Calculated properties

As measured, CsClO4 (H0_2, Pnma) has a density of 3.327 g/cm³. With HSE06 hybrid DFT, we obtain for CsClO4 (I4_1/amd) a calculated Eg^dir of 7.61 eV, a density of 3.30 g/cm³ and an E_hull (compound itself excluded from the hull) of 58 meV atom⁻¹.

With HSE06 hybrid DFT, we obtain for ThP2S6 (P4_2/m) a calculated Eg^dir of 3.65 eV.

With r2SCANh, we obtain for ordered MgSe0.2S0.8 (I-4) a calculated Eg^dir of 4.50 eV, a density of 2.34 g/cm³ and an E_hull (compound itself excluded from the hull) of 30 meV atom⁻¹.

With HSE06 hybrid DFT, we obtain for Ni2Zr3S6 (R3) a calculated Eg^dir of 1.34 eV.

As measured, Li3AlN2 (Ia-3) has a band gap of 4.4 eV (direct). Calculations on Li3AlN2 (I-42d) with r2SCAN meta-GGA yield a calculated Eg^dir of 3.43 eV.

Calculations on BeAlON (Pca2_1) with HSE06 hybrid DFT yield a calculated Eg^dir of 6.37 eV.

With HSE06 hybrid DFT, we obtain for BaMg2P2 (P-3m1) a calculated Eg^dir of 2.50 eV.

Calculations on Ba2FeSbO6 (Fm-3m) with HSE06 hybrid DFT yield a calculated Eg^dir of 3.40 eV and a density of 6.89 g/cm³.

Calculations on Lu2(SO4)3 (C2) with HSE06 hybrid DFT yield a calculated Eg^dir of 7.40 eV.

Calculations on RbK2Ag3P2 (R-3m) with HSEsol yield a calculated Eg^dir of 1.71 eV, a density of 4.32 g/cm³ and an E_hull (compound itself excluded from the hull) of -13 meV atom⁻¹.

With HSE06 hybrid DFT, we obtain for LiSrBi (P63/mmc) a calculated Eg^dir of 1.23 eV.

Calculations on K2LaBiSe4 (P2/m) with HSE06 hybrid DFT yield a calculated Eg^dir of 2.55 eV.